Within rVV10, Hf2S3Te (P3m1) is found to have a formation energy per atom of -1.4 eV atom⁻¹.
trigonal ordered In0.25Ga0.75P (P3m1, No. 156) (under biaxial strain of -2.4% in the (10-10) plane) was studied in GFN1-xTB (tight binding), where its cell volume per atom equals 22 Å^3/atom.